DFT results

crystal & space group & method & E_form [eV per atom] \\
\hline
InGa2AlP4 & P3m1 & DFT-PBEsol & -0.4 \\
Pd3CuIn2 & P4/mmm & DFT-r2SCAN & -0.4 \\